Computed values

With r2SCAN+DMFT at 600 K, paramagnetic, we obtain for NiAu3O6 in P3_121, trigonal (double counting: following, kelvin: 600) a paramagnet's largest lasting local moment along one axis by DMFT of 0.98 μB.